Computed values

Task: estimate the r²SCAN result for Tl2Se3 in C2/c.
Answer: density 7.383 g/cm^3, mean nearest-neighbour (NN) spacing 2.710 Å, unit-cell edge length a 6.905 Å, lattice constant b 12.63 Å, length of lattice vector c 6.959 Å and lattice angle β of the conventional cell 106.8 deg

Q: What does HSE03 give for NbMo₅ in Cmmm, #65?
A: The lowest zone-centre optic mode frequency (negative when imaginary) is 169.8 1/cm.